Calculated properties

Within HSE06-D3(BJ)//r2SCAN+rVV10, the reaction Zr(PMe3)* + 4 F* → Zr vacancy + ZrF4(PMe3)(g) at a top Zr atom (originally bonded to 6 F) on β-ZrF4(-111) (1.80 nm² cell) (remark: not checked against measurements; a state may be metastable) is found to have a desorption energy of the etch product of 2.76 eV. The reaction Hf(C2H5)2* + 2 F* → Hf vacancy + HfF2(C2H5)2(g) at a top Hf atom (originally bonded to already come out onto the surface, 6.3 Å from its site, and has 6 F) on fluorinated (1̄11) facet of m-HfO₂ carrying 18.3 F per square nanometre (restructured surface, 1.31 nm² supercell) was studied in rev-vdW-DF2//r2SCAN+rVV10 (remark: not checked against measurements; the surface has many rebuilt forms, and lower ones may exist; the surface is metastable, as it has a lower form), where its desorption energy of the etch product equals 2.18 eV. Within r2SCAN+rVV10, the reaction La(OCH3)* + 2 F* → La vacancy + LaF2(OCH3)(g) at a top La atom (originally bonded to 9 F) on LaF₃ surface with (0001) orientation (1.33 nm² surface cell) (remark: not checked against measurements) is found to have a desorption energy of the etch product of 6.39 eV. The reaction Ti(OCH3)4* + 4 H* (on O) → Ti vacancy holding 4 H + Ti(OCH3)4(g) at a top Ti atom (originally bonded to 5 O) on unmodified anatase TiO₂(101) (1.55 nm² surface cell) was studied in rev-vdW-DF2//r2SCAN+rVV10 (remark: not checked against measurements; a state may be metastable), where its desorption energy of the etch product equals 2.18 eV. Within RPBE//r2SCAN+rVV10, the reaction Al(C2H5)* + 2 F* → Al vacancy + AlF2(C2H5)(g) at a top Al atom (originally bonded to 3 O and 3 F) on fluorinated alpha-Al₂O₃(0001), 15.3 F/nm² (1.37 nm² surface cell) (remark: not checked against measurements) is found to have a desorption energy of the etch product of 0.74 eV. The reaction ZnBr* + F* → Zn vacancy + ZnFBr(g) at a top Zn atom (originally bonded to 4 F and 1 O) on fluorinated (101̄0)-oriented wurtzite ZnO, fluorine areal density 11.9×10¹⁴ cm⁻² (1.34 nm² surface cell) was studied in rev-vdW-DF2//r2SCAN+rVV10 (remark: not checked against measurements; the surface is metastable, as it has a lower form), where its desorption energy of the etch product equals 2.16 eV. The reaction Al(NMe3)2* + 3 F* → AlF3(NMe3)2(g) at the added Al atom (originally bonded to 5 F) on α-AlF₃ (011̄2) surface with one additional AlF₃ unit on it (1.92 nm² surface cell) was studied in HSE06-D3(BJ)//r2SCAN+rVV10 (remark: not checked against measurements; a state may be metastable), where its desorption energy of the etch product equals 2.36 eV. Within HSE06-D3(BJ)//r2SCAN+rVV10, the reaction GaCl* + 2 F* → Ga vacancy + GaF2Cl(g) at a top Ga atom (originally bonded to 5 F) on GaF3(01-12) at its fivefold site (2.01 nm² cell) (remark: not checked against measurements; a state may be metastable) is found to have a desorption energy of the etch product of 3.86 eV. Within HSE06-D3(BJ)//r2SCAN+rVV10, the reaction Pd(NH3)* + 2 Cl* → Pd vacancy + PdCl2(NH3)(g) at a top Pd atom (originally bonded to 4 Cl) on α-PdCl2(110) (1.55 nm² cell) (remark: not checked against measurements) is found to have a desorption energy of the etch product of 4.29 eV. Within RPBE//r2SCAN+rVV10, the reaction Sn(acac)4* + 4 H* (on O) → Sn vacancy holding 4 H + Sn(acac)4(g) at a top Sn atom (originally bonded to 5 O) on clean (110) facet of rutile-structured SnO₂ (1.29 nm² surface cell) (remark: not checked against measurements; a state may be metastable; crowded by its periodic images; sensitive to the slab's thickness) is found to have a desorption energy of the etch product of -0.44 eV. Within rev-vdW-DF2//r2SCAN+rVV10, the reaction GaBr* + 2 F* → Ga vacancy + GaF2Br(g) at a top Ga atom (originally bonded to 3 F and 2 O) on fluorinated β-Ga₂O₃(010) with 11.6 F/nm² (1.37 nm² surface cell) (remark: not checked against measurements; the surface is metastable, as it has a lower form) is found to have a desorption energy of the etch product of 4.02 eV. The reaction Y(acac)3* + 3 H* (on O) → Y vacancy holding 3 H + Y(acac)3(g) at a top Y atom (originally bonded to 5 O) on clean bixbyite Y₂O₃(111) (1.94 nm² surface cell) was studied in ωB97M-V//r2SCAN+rVV10 (remark: not checked against measurements; a state may be metastable), where its desorption energy of the etch product equals 6.09 eV. The reaction Zn(Me2amd)* + F* → Zn vacancy + ZnF(Me2amd)(g) (Me2amd = N,N'-dimethylacetamidinate) at a top Zn atom (originally bonded to 5 F) on ZnF₂ surface with (110) orientation (1.65 nm² surface cell) was studied in HSE06-D3(BJ)//r2SCAN+rVV10 (remark: not checked against measurements), where its desorption energy of the etch product equals 3.60 eV. The reaction AlH2* + F* → Al vacancy + AlH2F(g) at a top Al atom (originally bonded to 4 F and 2 O) on non-crystalline AlOF (restructured surface, 1.39 nm² supercell) was studied in r2SCAN+rVV10 (remark: not checked against measurements; a state may be metastable; one site of one small amorphous model), where its desorption energy of the etch product equals 4.79 eV. Within HSE06-D3(BJ)//r2SCAN+rVV10, the reaction Hf(HCOO)* + 3 F* → Hf vacancy + HfF3(HCOO)(g) at a top Hf atom (originally bonded to 6 F) on HfF4(100) (1.52 nm² cell) (remark: not checked against measurements) is found to have a desorption energy of the etch product of 3.89 eV. Within HSE06-D3(BJ)//r2SCAN+rVV10, the reaction Hf(PEt3)* + 4 Cl* → Hf vacancy + HfCl4(PEt3)(g) at a top Hf atom (originally bonded to 4 O and 3 Cl) on chlorinated (1̄11) facet of m-HfO₂ carrying 9.2 Cl per square nanometre (1.31 nm² surface cell) (remark: not checked against measurements; a state may be metastable; includes the strain of a crowded layer; may include a rearrangement of the surface) is found to have a desorption energy of the etch product of 2.25 eV.